## W3TaS5Se3 [P3m1], neutral vacant W site (site 1 of 3), simulation box of 36 atoms
rVV10 results
electronic density of states near the Fermi level (within about 0.4 eV): 0.381 states/eV per atom

## Sn2Ge2Si9C [Cm]
PET-OMat-S (machine-learned potential) results
formation enthalpy: 0.19 eV/atom

## Ga3Sc5 [C2/m], Hf substitutional on Sc (site 3 of 4), substitution level 1/20
PET-OMat-S (machine-learned potential) results
energy of substitution: 0.25 eV

## Na2KP [Pmmn], (010) slab, 9.6 Å slab
vdW-DF3-opt2 results
ionisation energy: 2.88 eV

## Zn2HgSSe2 [I-4m2], (100) slab, 8.0 Å slab
GGA-PBEsol results
E_surf: 0.33 J m⁻²

## SnPd5Te2 [I4/mmm], freestanding sheet, 1 monolayer
PBEsol+DMFT results
largest long-lived d-shell local moment in the paramagnetic state: 0.027 μB
instantaneous d-shell moment (maximum over sites): 0.724 μB
ratio of the quasiparticle effective mass to the band mass: 1.032

## Al2InP2Sb [I-4m2], (100) slab, 4.1 Å slab
HSE results
calculated bandgap energy: 2.14 eV

## rutile VO2 [P42/mnm], (100) slab, 11.3 Å slab
PET-OMat-S (machine-learned potential) results
E_surf: 1.03 J m⁻²

## Ti2V11 [R-3m], neutral V vacancy (16-fold site), 52-atom cell, V-rich
HSE results
remark: doubtful: it includes the strain energy of another functional's geometry
defect formation energy: 5.12 eV

## ZrNi2Ga, (110) film, about 8 Å thick, with Ge for the outermost Ga
HSE03 results
electronic density of states near the Fermi level (within about 0.2 eV): 0.504 states/eV per atom

## Sr5Ge2Sb [Fmmm]
HSE results
electronic density of states near the Fermi level (within about 0.4 eV): 0.252 states/eV per atom

## Sn2Ge3SeTe4 [Imm2], (100) surface, 4.2 Å film
TM results
electron affinity (EA): 4.05 eV